## La2YCuO5 (space group C2/m)
r2SCAN meta-GGA results
computed band gap: 2.83 eV

## TaNb2Te5 (space group Pnma)
r2SCAN+rVV10 results
mean atomic volume: 25.9 Å3/atom

## RbFe4Sb12 (space group Im-3)
r2SCAN meta-GGA results
mean atomic volume: 23.5 Å3/atom

## AgSc2O2(PO4) (space group P212121, no. 19)
r2SCAN+rVV10 results
calculated density: 4.55 g/cc
energy above the convex hull of competing phases: 74 meV per atom
energy of cohesion: 6.10 eV per atom

## Sr2FeAuS4 (space group P4/mmm, no. 123)
r2SCAN meta-GGA results
calculated density: 5.03 g/cc
energy above the convex hull of competing phases: 197 meV per atom
energy of cohesion: 4.17 eV per atom
Fermi-level density of states: 0.14 per eV per atom

## Ga2RuO6 (space group P21/c, no. 14)
r2SCAN meta-GGA results
enthalpy of formation: -1.50 eV per atom

## MgZn3Al4O10 (space group Pmc21, no. 26), non-spin-polarized
r2SCAN meta-GGA results
calculated density: 4.73 g/cc
energy of cohesion: 5.42 eV per atom

## Ti2VTeSe4 (space group P-1, no. 2)
r2SCAN+rVV10 results
site magnetic moment (max.): 1.96 μ_B
μ_0M_s: 0.00 T
absolute spin polarisation at the Fermi level: 0.00 %
energy gain of the FM state over the most stable alternative spin configuration: -58 meV per magnetic atom

## Cr4Si3 (space group P-31m, no. 162)
r2SCAN meta-GGA results
net magnetization: 0.00 μ_B/atom

## Ti5MoAl2 (space group Amm2)
r2SCAN meta-GGA results
bulk modulus B: 130 GPa

## Nb2V5Cu3 (space group P21/m, no. 11)
r2SCAN meta-GGA results
calculated density: 7.59 g/cc
energy above the convex hull of competing phases: 36 meV per atom
energy of cohesion: 4.79 eV per atom
Fermi-level density of states: 0.64 per eV per atom

## YNiPt (space group P63/mmc, no. 194)
r2SCAN meta-GGA results
enthalpy of formation: -0.82 eV per atom

## NbN2 (space group C2/m, no. 12)
r2SCAN meta-GGA results
computed band gap: 1.13 eV

## LaTiVO6 (space group P-1, no. 2)
r2SCAN meta-GGA results
net magnetization: 0.00 μ_B/atom

## Nb6Mn6BeSi4C (space group P-62m, no. 189)
r2SCAN meta-GGA results
calculated density: 7.00 g/cc
energy of cohesion: 5.33 eV per atom
Fermi-level density of states: 0.626 per eV per atom

## HfWO4 (space group P21/c, no. 14)
r2SCAN meta-GGA results
net magnetization: 0.00 μ_B/atom

## LaO(OH) (space group P21/m)
HSE06 hybrid DFT results
computed E_g (direct): 5.63 eV

## Ta3B (space group Cmcm, no. 63)
r2SCAN meta-GGA results
computed band gap: 0.00 eV

## NbWO5 (space group C2/c, no. 15)
r2SCAN+U results
computed E_g (direct): 1.32 eV

## monoclinic InVO4 (space group C2/m, no. 12)
the RPA on two polymorphs results
RPA correction to ΔE relative to the starting polymorph: 0.0 meV per atom
ΔE_RPA relative to the initial structure: 0.0 meV per atom
reduction in the energy above the starting structure due to the RPA correction: 0.0 meV per atom

## Sr3O2 (space group Cmcm, no. 63)
r2SCAN meta-GGA results
net magnetization: 0.00 μ_B/atom

## BePtSe3 (space group P3m1, no. 156)
r2SCAN+rVV10 results
enthalpy of formation: -0.63 eV per atom

## CoPdGe (space group Cmcm, no. 63)
r2SCAN meta-GGA results
lowest zone-center optical phonon frequency: 85 cm-1
maximum zone-center phonon frequency without the nonanalytic correction: 283 cm-1

## Pb2TiReO6 (space group C2/m, no. 12)
r2SCAN meta-GGA results
calculated density: 9.91 g/cc
energy above the convex hull of competing phases: 56 meV per atom
energy of cohesion: 5.45 eV per atom